Calculated properties

Compound & Space group & Case & Method & Remark & Surface energy per unit area [J m-2] \\
\hline
LaRhGa & P4/nmm, tetragonal & (100) surface, 8.6 Å slab & r²SCAN+D3(BJ)+SOC & - & 1.26 \\
ReGa3 & P42/mnm & (100) surface, 12.9 Å film & DFT (PBEsol) & - & 1.86 \\
Pb$_3$SnO$_6$ & R-3, rhombohedral & (11-20) surface, 5.9 Å slab & r²SCAN+rVV10 & doubtful: it includes the strain energy of another functional's geometry & 0.81 \\
WFe$_2$Al & P4/mmm, tetragonal & (110) surface, 8.1 Å slab & optB86b-vdW & doubtful: it includes the strain energy of another functional's geometry & 2.72 \\
Sc$_4$Pd$_2$Al & R-3m, rhombohedral & (0001) surface, 14.7 Å slab & r²SCAN+rVV10 & doubtful: it includes the strain energy of another functional's geometry & 1.12 \\
ZrNiSi & P4/nmm, tetragonal & (001) surface, 6.3 Å slab & hybrid DFT (HSE06) & doubtful: it includes the strain energy of another functional's geometry & 1.76 \\
Zr$_3$NbCu$_2$ & P4/mmm, tetragonal & (110) surface, 9.3 Å slab & PET-MAD-S 1.6 (machine-learned potential) & - & 1.78 \\
VW2GeSi5 & Fmm2 & (010) surface, 13.6 Å film & SG4 & doubtful: it includes the strain energy of another functional's geometry & 2.74 \\